Simulation summary

When the gas-phase dissociative ionization e⁻ + tBuOH → CH3C(CH2)(CH3)OH⁺ (rearranged) + H + 2 e⁻ (parent molecule: tert-butanol) is calculated with CCSD(T)//ωB97X-D3(BJ), the thermochemical threshold at 0 K is 10.28 eV.
When the gas-phase dissociative ionization e⁻ + MoCpCl → MoCl⁺ + Cp + 2 e⁻ is calculated with B2GP-PLYP-D3(BJ)//ωB97X-D3(BJ) (remark: not checked against measurements), the thermochemical threshold at 0 K is 12.16 eV.
We ran B2GP-PLYP-D3(BJ)//ωB97X-D3(BJ) on the gas-phase dissociative ionization e⁻ + CuMe → Cu + CH3⁺ + 2 e⁻ (remark: not checked against measurements) and found that its thermochemical threshold at 0 K is 12.16 eV.
We ran CCSD(T)//ωB97X-D3(BJ) on the gas-phase dissociative ionization e⁻ + WO2(NH2)2 → WO(NH2)2 + O⁺ + 2 e⁻ (remark: not checked against measurements) and found that its thermochemical threshold at 0 K is 20.65 eV.